Formula	Symmetry	Case	Method	Result
ZrB2	P6/mmm	Pd migration by the interstitial mechanism	DFT-r2SCAN	magnetic moment of the palladium atom in the minimum-energy configuration 0 μ_B; defect-induced volume change upon relaxation, lowest-energy state 27.7 Å3; shortest Pd-B distance in the lowest-energy state 2.07 Å; shortest Pd-Zr distance in the lowest-energy state 2.66 Å
AlTa₂C	P6₃/mmc, No. 194	Pd interstitial	DFT-r2SCAN	magnetic moment on the Pd atom 0 μ_B; relaxation volume 13.4 Å3; minimum Pd-Al distance 2.26 Å; minimum Pd-Ta distance 2.85 Å